Calculated properties

a collision-limit estimate on ωB97M-V//PBE0-D3(BJ) run on the gas-phase reaction B(SiH3)3 → B(SiH3)2 + SiH3 (remark: not checked against measurements) finished: log10 of the upper limit to the high-pressure-limit rate constant (s⁻¹) at 200 °C = -19.2, log10 of the upper limit to the high-pressure-limit rate constant (s⁻¹) at 300 °C = -12.6, log10 of the upper limit to the high-pressure-limit rate constant (s⁻¹) at 400 °C = -7.9
a collision-limit estimate on r²SCAN-D4//PBE0-D3(BJ) run on gas-phase reaction AlMeCl2(OMe2) → AlMeCl2 + Me2O (remark: not checked against measurements) finished: log10 of the upper limit to the high-pressure-limit rate constant (s⁻¹) at 200 °C = 5.9, log10 of the upper limit to the high-pressure-limit rate constant (s⁻¹) at 300 °C = 8.0, log10 of the upper limit to the high-pressure-limit rate constant (s⁻¹) at 400 °C = 9.5
a collision-limit estimate on CCSD(T)//PBE0-D3(BJ) run on gas-phase reaction Cu(allyl)2 → Cu(allyl) + allyl (remark: not checked against measurements; a large T1 diagnostic; the program warned about an electronic state) finished: log10 of the upper limit to the high-pressure-limit rate constant (s⁻¹) at 200 °C = 1.7
a collision-limit estimate on PBE0-D3(BJ) run on gas-phase reaction TiCpH3 → TiCpH2 + H (remark: not checked against measurements) finished: log10 of the upper limit to the high-pressure-limit rate constant (s⁻¹) at 200 °C = -8.0, log10 of the upper limit to the high-pressure-limit rate constant (s⁻¹) at 300 °C = -3.6, log10 of the upper limit to the high-pressure-limit rate constant (s⁻¹) at 400 °C = -0.6
a collision-limit estimate on r²SCAN-D4//PBE0-D3(BJ) run on gas-phase reaction AlMeCl2 → AlCl2 + Me (remark: not checked against measurements) finished: log10 of the upper limit to the high-pressure-limit rate constant (s⁻¹) at 200 °C = -18.2, log10 of the upper limit to the high-pressure-limit rate constant (s⁻¹) at 300 °C = -11.9, log10 of the upper limit to the high-pressure-limit rate constant (s⁻¹) at 400 °C = -7.6
a collision-limit estimate on CCSD(T)//PBE0-D3(BJ) run on the gas-phase reaction ZnCpMe → ZnCp + Me (remark: not checked against measurements) finished: log10 of the upper limit to the high-pressure-limit rate constant (s⁻¹) at 200 °C = -16.4, log10 of the upper limit to the high-pressure-limit rate constant (s⁻¹) at 300 °C = -10.4, log10 of the upper limit to the high-pressure-limit rate constant (s⁻¹) at 400 °C = -6.1
a collision-limit estimate on PBE0-D3(BJ) run on gas-phase reaction AlH3(py) → AlH3 + pyridine, py: pyridine (remark: not checked against measurements) finished: log10 of the upper limit to the high-pressure-limit rate constant (s⁻¹) at 200 °C = 2.9, log10 of the upper limit to the high-pressure-limit rate constant (s⁻¹) at 300 °C = 5.4, log10 of the upper limit to the high-pressure-limit rate constant (s⁻¹) at 400 °C = 7.1
a collision-limit estimate on r²SCAN-D4//PBE0-D3(BJ) run on the gas-phase reaction Os(CO)4 → Os(CO)3 + CO (remark: not checked against measurements) finished: log10 of the upper limit to the high-pressure-limit rate constant (s⁻¹) at 200 °C = -7.0, log10 of the upper limit to the high-pressure-limit rate constant (s⁻¹) at 300 °C = -2.6, log10 of the upper limit to the high-pressure-limit rate constant (s⁻¹) at 400 °C = 0.6
a collision-limit estimate on ωB97M-V//PBE0-D3(BJ) run on gas-phase reaction IrCp(CO)(CNMe) → IrCp(CNMe) + CO, CNMe: methyl isocyanide (remark: not checked against measurements; a ground state's spin is unsure) finished: log10 of the upper limit to the high-pressure-limit rate constant (s⁻¹) at 400 °C = -2.3
a collision-limit estimate on r²SCAN-D4//PBE0-D3(BJ) run on gas-phase reaction MgCp(SiMe3) → MgCp + SiMe3 (remark: not checked against measurements) finished: log10 of the upper limit to the high-pressure-limit rate constant (s⁻¹) at 300 °C = -1.9, log10 of the upper limit to the high-pressure-limit rate constant (s⁻¹) at 400 °C = 1.1
a collision-limit estimate on r²SCAN-D4//PBE0-D3(BJ) run on gas-phase reaction Cu(iPr-amd)2 → Cu(iPr-amd) + iPr-amd, iPr-amd: N,N'-diisopropylacetamidinato (remark: not checked against measurements) finished: log10 of the upper limit to the high-pressure-limit rate constant (s⁻¹) at 400 °C = -1.1
a collision-limit estimate on r²SCAN-D4//PBE0-D3(BJ) run on gas-phase reaction AlMeF2 → AlF2 + Me (remark: not checked against measurements) finished: log10 of the upper limit to the high-pressure-limit rate constant (s⁻¹) at 200 °C = -18.8, log10 of the upper limit to the high-pressure-limit rate constant (s⁻¹) at 300 °C = -12.4, log10 of the upper limit to the high-pressure-limit rate constant (s⁻¹) at 400 °C = -8.0
a collision-limit estimate on CCSD(T)//PBE0-D3(BJ) run on the gas-phase reaction TiCpI3 → TiCpI2 + I (remark: not checked against measurements) finished: log10 of the upper limit to the high-pressure-limit rate constant (s⁻¹) at 200 °C = -8.0, log10 of the upper limit to the high-pressure-limit rate constant (s⁻¹) at 300 °C = -3.7, log10 of the upper limit to the high-pressure-limit rate constant (s⁻¹) at 400 °C = -0.6
a collision-limit estimate on CCSD(T)//PBE0-D3(BJ) run on the gas-phase reaction CuEt → Cu + Et (remark: not checked against measurements; the program warned about an electronic state) finished: log10 of the upper limit to the high-pressure-limit rate constant (s⁻¹) at 200 °C = -8.5, log10 of the upper limit to the high-pressure-limit rate constant (s⁻¹) at 300 °C = -4.1, log10 of the upper limit to the high-pressure-limit rate constant (s⁻¹) at 400 °C = -1.0
a collision-limit estimate on CCSD(T)//PBE0-D3(BJ) run on gas-phase reaction [ZnMe(OMe)]2 → 2 ZnMe(OMe) (remark: not checked against measurements) finished: log10 of the upper limit to the high-pressure-limit rate constant (s⁻¹) at 200 °C = -0.3, log10 of the upper limit to the high-pressure-limit rate constant (s⁻¹) at 300 °C = 3.0, log10 of the upper limit to the high-pressure-limit rate constant (s⁻¹) at 400 °C = 5.3
a collision-limit estimate on r²SCAN-D4//PBE0-D3(BJ) run on gas-phase reaction ZnCl2(NCMe) → ZnCl2 + MeCN, NCMe: acetonitrile (remark: not checked against measurements) finished: log10 of the upper limit to the high-pressure-limit rate constant (s⁻¹) at 200 °C = 8.7, log10 of the upper limit to the high-pressure-limit rate constant (s⁻¹) at 300 °C = 10.0, log10 of the upper limit to the high-pressure-limit rate constant (s⁻¹) at 400 °C = 10.8
a collision-limit estimate on ωB97M(2)//PBE0-D3(BJ) run on gas-phase reaction TaF5(PH3) → TaF5 + PH3 (remark: not checked against measurements) finished: log10 of the upper limit to the high-pressure-limit rate constant (s⁻¹) at 200 °C = 10.3, log10 of the upper limit to the high-pressure-limit rate constant (s⁻¹) at 300 °C = 11.4, log10 of the upper limit to the high-pressure-limit rate constant (s⁻¹) at 400 °C = 12.2
a collision-limit estimate on CCSD(T)//PBE0-D3(BJ) run on the gas-phase reaction Ir(C5Me5)(chd) → Ir(chd) + C5Me5, chd: 1,3-cyclohexadiene (remark: not checked against measurements) finished: log10 of the upper limit to the high-pressure-limit rate constant (s⁻¹) at 200 °C = -37.5, log10 of the upper limit to the high-pressure-limit rate constant (s⁻¹) at 300 °C = -27.3, log10 of the upper limit to the high-pressure-limit rate constant (s⁻¹) at 400 °C = -20.1
a collision-limit estimate on ωB97M-V//PBE0-D3(BJ) run on gas-phase reaction LaCp2(NMe2) → LaCp2 + NMe2 (remark: not checked against measurements) finished: log10 of the upper limit to the high-pressure-limit rate constant (s⁻¹) at 200 °C = -18.0, log10 of the upper limit to the high-pressure-limit rate constant (s⁻¹) at 300 °C = -11.4, log10 of the upper limit to the high-pressure-limit rate constant (s⁻¹) at 400 °C = -6.7
a collision-limit estimate on ωB97M(2)//PBE0-D3(BJ) run on the gas-phase reaction Pt(OAc)2 → Pt(OAc) + OAc (remark: not checked against measurements) finished: log10 of the upper limit to the high-pressure-limit rate constant (s⁻¹) at 200 °C = -31.6
a collision-limit estimate on ωB97M(2)//PBE0-D3(BJ) run on gas-phase reaction LaCp2F → LaCp2 + F (remark: not checked against measurements) finished: log10 of the upper limit to the high-pressure-limit rate constant (s⁻¹) at 200 °C = -54.4, log10 of the upper limit to the high-pressure-limit rate constant (s⁻¹) at 300 °C = -41.9, log10 of the upper limit to the high-pressure-limit rate constant (s⁻¹) at 400 °C = -33.2
a collision-limit estimate on PBE0-D3(BJ) run on gas-phase reaction AlBr3(py) → AlBr3 + pyridine, py: pyridine (remark: not checked against measurements) finished: log10 of the upper limit to the high-pressure-limit rate constant (s⁻¹) at 200 °C = 0.2
a collision-limit estimate on ωB97M(2)//PBE0-D3(BJ) run on gas-phase reaction CuCp(PH3) → CuCp + PH3 (remark: not checked against measurements) finished: log10 of the upper limit to the high-pressure-limit rate constant (s⁻¹) at 200 °C = -4.6, log10 of the upper limit to the high-pressure-limit rate constant (s⁻¹) at 300 °C = -0.7, log10 of the upper limit to the high-pressure-limit rate constant (s⁻¹) at 400 °C = 2.0
a collision-limit estimate on CCSD(T)//PBE0-D3(BJ) run on gas-phase reaction Ti(NHMe)(OMe)3 → Ti(OMe)3 + NHMe (remark: not checked against measurements) finished: log10 of the upper limit to the high-pressure-limit rate constant (s⁻¹) at 200 °C = -15.7, log10 of the upper limit to the high-pressure-limit rate constant (s⁻¹) at 300 °C = -9.6, log10 of the upper limit to the high-pressure-limit rate constant (s⁻¹) at 400 °C = -5.3